DFT results

With rev-vdW-DF2, we obtain for PtSSe (space group R3m) (R3m-type order, 12% pairs of dissimilar atoms) an energy relative to the R-3m order with 25% unlike pairs of 3.500 meV/atom.